We ran HSE12 on RhSn2 (Cmce) (-1% strain applied along the [100] axis) (remark: doubtful: the average over energy may be far from the value at the Fermi level itself, and can even change the other way) and found that its density of states within about 0.4 eV of the Fermi level is 0.268 states/eV per atom.
When V3MoC4 (P4/mmm) is calculated with HSE06, the density of states within about 0.2 eV of the Fermi level is 0.429 states/eV per atom.